Calculated properties

DFT (r2SCAN) run on Fe4RbKSe4 (space group P4/mmm, no. 123), 1 + 1 superlattice finished: net moment = 1.31 μB/atom